Calculated properties

1. α-cristobalite SiO2(101) with 4.9 single silanols per nm², band of the antisymmetric Ta-O stretch of OH bonded to Ta (mixed with the bend of OH bonded to Ta; one mode per cell) at the reacting site before the step Ta-O-H* + HfCl4 → Ta-O-HfCl3* + HCl (earlier: TaCl5 binds at O-H and loses Cl as HCl, then H2O replaces the grafted group's Cl with OH, releasing HCl (four times)), 1.6 nm² cell: rev-vdW-DF2 (remark: such values missed their lab check in r2SCAN+rVV10) harmonic frequency 525 cm⁻¹
2. one Pt atom on free-standing monolayer 1H-MoS2 with a 21.8° tilt boundary of pentagons and heptagons, with S-S bonds: rev-vdW-DF2 on r2SCAN+rVV10 geometries (remark: not checked against measurements; a trap on the path costs more to leave; leaving the opening costs more) penetration barrier through the sheet from the landing site 0.96 eV
3. bilayer of MoSiGeN4 (N-Ge-N-Mo-N-Si-N from the bottom) on MoSi2N4 in AbBcBbA BcCaCcB stacking, stacking written from the bottom layer up, anion sites capitalized, lattice mismatch fully accommodated by strain: rev-vdW-DF2 with spin-orbit coupling (remark: not checked against measurements) calculated band gap 0.85 eV
4. gaseous SiCl2I2, name: dichlorodiiodosilane: G0W0@ωB97X-D3(BJ)//ωB97X-D3(BJ) (remark: not checked against measurements) electron binding energy of occupied level 11, numbered downward from the highest with degenerate levels taken together 21.5 eV, electron binding energy of occupied level 12, numbered downward from the highest with degenerate levels taken together 22.3 eV, electron binding energy of occupied level 13, numbered downward from the highest with degenerate levels taken together 25.6 eV, electron binding energy of occupied level 14, numbered downward from the highest with degenerate levels taken together 26.4 eV
5. H2(ads) on RuAl(110) with Al/Ru termination: rev-vdW-DF2 minimum adsorbate–surface H–Ru distance 1.72 Å, H–H bond length in the adsorbate 0.94 Å
6. F-covered Au(111) at a coverage of 4.6 F atoms/nm², starting from the clean surface, 0.87 nm² slab cell: r2SCAN+rVV10 (remark: from a provisional projection) ⟨ICOHP⟩ of the F–Au bonds of an fcc-site F adatom bonded to 3 Au -0.78 eV, average ICOBI(F–Au) (added F at fcc site, bound to 3 Au) 0.11
7. MoSi2, [001]-oriented step edge on the (110) face, C11b structure, unreconstructed, one-layer-high step edge: LDA on rescaled PBEsol geometries (remark: the same calculation in r2SCAN+rVV10 missed its lab check) isolated-ledge energy per unit length extrapolated from vicinal surfaces with 4.5–11.3 Å wide terraces 161.2 meV/Å
8. monoclinic HfO2 [P21/c], Ca on Hf's site next to interstitial Cu, charge +2, spin 1/2, about C1 symmetry, nucleus: Cu with 4 O at 1.80 to 1.83 Å, 1 Ca at 2.56 Å and 1 Hf at 2.60 Å, part of the defect, 3.86 Å from the atom with the most spin: r2SCAN on HSE06 geometries atomic spin population (Voronoi partitioning) 0.001 electrons
9. dimerized Si(100) (2×1) with a monolayer of H, one on each dimer atom, C atom (in C6H14O3V; bonded to 3 H and C; one of 4 alike) of the adsorbed product of the step Si-H* + VO(OiPr)3 → Si-VO(OiPr)2* + iPrOH, adsorption density 0.85 nm⁻²: r2SCAN on r2SCAN+rVV10 geometries (remark: the product may have lower forms) Bader effective charge of carbon in the ground state 0.12 e, Bader charge on core-ionised C, counting the hole's positive charge -1.11 e, increase in the adsorbate's Bader electron population with the core hole (an overestimate of the charge transfer) 0.22, range (max − min) of C 1s shifts over like atoms in the initial-state approximation 0.05 eV
10. C adatom with one dangling bond and three Si back-bonds, positioned over a second-layer C, near the 4H-SiC/SiO2 interface on the polar faces, 0.5 Å into the amorphous SiO2 from interface 1, the Si face, (0001), of 4H-SiC against SiO2, total charge 0, reaction: among the atoms of C• + H2O, a step that breaks Si-C and O-H and forms C-H: r2SCAN + transition-state theory with a kT/h prefactor (remark: one path at one site in one model; a more direct path may be much lower; not checked against measurements) log10 kr (s⁻¹, ZPE-corrected, T = 125 °C) -29.3, log10 kr (s⁻¹, ZPE-corrected, T = 400 °C) -11.8
11. rutile TiO2, W dopant on a Ti site, charge 0, spin 1, about Cs symmetry, nucleus: Ti with 6 O at 1.93 to 2.00 Å, 3.56 Å from the atom with the most spin: DD-PBE0 on HSE06 geometries (remark: hardly checked against measurements for such a metal; much of the isotropic part may be the PAW potential's error; the orbital term is left out, and may be large) ⁴⁷Ti isotropic hyperfine coupling constant -5.91 MHz
12. amorphous In-Ga-Zn-O (In:Ga:Zn = 1:3:2), 13 non-hydroxyl O atoms (those within 4 Å of the defect) at interstitial H (charge -1; as a hydroxyl; nearest metals Ga at 2.4 Å, Zn at 2.5 Å, In at 2.6 Å, Zn at 2.8 Å and Zn at 2.8 Å): r2SCAN (remark: not checked against measurements; a learned potential made the glass; metals trap two of the electrons, and in HSE06 such forms are almost never as stable as charge +1; without the cell's charged background, about 0.2 eV higher per unit of positive charge) mean O 1s binding energy shift in the initial-state approximation, relative to the same atoms without the defect 0.00 eV
13. O-precovered Ru(0001) (0.25 ML, hcp sites, 2×2), C atom (in C13H17HfO; bonded to H, 2 C and Hf; one of 8 alike) of reacted Hf(MeCp)2Me(OMe) (split into C13H17HfO (on O) and CH3 (on Ru)), adsorption density 0.57 nm⁻²: r2SCAN ΔSCF on r2SCAN+rVV10 geometries (remark: not checked against measurements; other products may be lower) initial-state part of the C 1s shift (relative to C bonded to H, 2 C and Hf in gaseous Hf(MeCp)2Me(OMe), a mean over 8 such atoms, after adding the adsorbate-free surface's work function) 1.46 eV
14. COOH/Ir(111) with 1.2 EtCp nm⁻² preadsorbed, slab cell with a surface area of 1.61 nm²: RPBE//rev-vdW-DF2 (remark: the same calculation in rev-vdW-DF2 missed its lab check on clean surfaces) E_form (ref. H2O(g), CH4(g), H2(g)) 2.02 eV
15. amorphous InGaZnO4 of low density (5.24 g/cm³), In atom (bonded to 5 O; to 4 O without the defect; 3.56 Å from the defect) at interstitial H (charge +1; as a hydroxyl; nearest metals Ga at 2.4 Å, Ga at 2.6 Å, In at 2.8 Å, In at 3.1 Å and Zn at 3.3 Å): r2SCAN (remark: such values missed their lab check, which had only other elements; a learned potential made the glass; includes a lasting rearrangement of the glass) quadrupole coupling constant C_Q of ¹¹⁵In 373 MHz, EFG tensor asymmetry 0.67
16. amorphous ternary oxide containing gallium and zinc in a mole ratio of 1 to 1, O atom (neighbours Ga at 1.92 Å (which has 4 O), Ga at 1.92 Å (4 O), Zn at 2.04 Å (5 O), Zn at 2.08 Å (4 O)), melt-quench model no. 3, without defects, 1 eV smearing, energy calibration from the experimental ZnO peak position: r2SCAN with half a core hole (remark: not checked against measurements; a learned potential made the glass) oxygen K-shell absorption cross-section σ at the spectrum's only peak 1.71 Mb